cubic ZnRh [Pm3̄m]; r²SCAN; electron-phonon coupling strength: 0.21; relative contribution of the three lowest phonon branches to λ: 85 %; critical temperature for superconductivity: 0.00 K; superconducting Tc from anisotropic theory: 0.00 K; renormalized Sommerfeld coefficient γ0(1 + λep): 2.5 mJ/(K² mol of formula units); D(EF) including both spins: 0.45 per eV per atom
rock-salt hafnium nitride [Fm3̄m]; r²SCAN; electron-phonon coupling strength: 0.96; relative contribution of the three lowest phonon branches to λ: 72 %; critical temperature for superconductivity: 13 K; superconducting Tc from anisotropic theory: 14 K; McMillan Tc: 14 K; Tc^AD: 15 K; vs observed: superconducting temperature 8.83 K (B1)
orthorhombic ZnRhY [Pnma]; r²SCAN; electron-phonon coupling strength: 0.40; relative contribution of the three lowest phonon branches to λ: 21 %; critical temperature for superconductivity: 0.24 K; superconducting Tc from anisotropic theory: 0.27 K; McMillan Tc: 0.28 K; Tc^AD: 0.28 K
monoclinic Ga₃Pd₂Mg₂ [C2/m]; r²SCAN; electron-phonon coupling strength: 0.40; relative contribution of the three lowest phonon branches to λ: 33 %; critical temperature for superconductivity: 0.25 K; superconducting Tc from anisotropic theory: 0.26 K; McMillan Tc: 0.29 K; Tc^AD: 0.29 K
TaRh2Zn [I4/mmm]; PBEsol+SOC; electron-phonon coupling strength: 0.23; relative contribution of the three lowest phonon branches to λ: 50 %; critical temperature for superconductivity: 0.00 K; superconducting Tc from anisotropic theory: 0.00 K; renormalized Sommerfeld coefficient γ0(1 + λep): 3.6 mJ/(K² mol of formula units); D(EF) including both spins: 0.31 per eV per atom
tetragonal Au₄Sc [I4/m]; PBEsol+SOC; electron-phonon coupling strength: 0.18; relative contribution of the three lowest phonon branches to λ: 29 %; critical temperature for superconductivity: 0.00 K; superconducting Tc from anisotropic theory: 0.00 K; renormalized Sommerfeld coefficient γ0(1 + λep): 3.9 mJ/(K² mol of formula units); D(EF) including both spins: 0.28 per eV per atom
cubic Ni₈N [Fm3̄m]; GGA-PBEsol; λep (minority spin): 0.21; spin-resolved λtr for the minority channel: 0.22
NdIrIn2 [Cmcm]; r²SCAN; electron-phonon coupling strength: 0.53; relative contribution of the three lowest phonon branches to λ: 30 %; critical temperature for superconductivity with the 4f electrons treated as nonmagnetic: 0.88 K; anisotropic superconducting Tc neglecting 4f magnetic moments: 0.99 K; McMillan Tc neglecting 4f magnetic moments: 1.0 K; Allen–Dynes Tc neglecting 4f magnetic moments: 1.0 K